DFT (LDA) predicts that hexagonal WNbSe<sub>2</sub>Te<sub>2</sub> (space group #187) has a D(E) averaged from about 0.2 eV below to about 0.2 eV above E<sub>F</sub> of 0.583 states/eV per atom.